| Crystal | Case | Method | Result |
|---|---|---|---|
| first intermediate in the aqueous cleavage of the Si-Si bond of SiH3-SiH3 (a cluster model of silicon) by F⁻ | 4 further explicit waters, etchant at 1 mol/L, associative path; at this point: adduct | B3LYP-D4/C-PCM | Si-Si distance (bond to the leaving group) 2.348 Å; Si-F distance (new bond) 1.908 Å; angle between the new bond and the bond to the leaving group 91 degrees |
| first intermediate in the aqueous cleavage of the Si-Si bond of SiF3-SiH2PH2 (a cluster model of phosphorus-doped silicon) by OH⁻ | 3 further explicit waters, etchant at 1 mol/L, associative path; at this point: adduct | B3LYP-D4/C-PCM | Si-Si distance (bond to the leaving group) 2.350 Å; Si-O distance (new bond) 1.659 Å; angle between the new bond and the bond to the leaving group 121 degrees |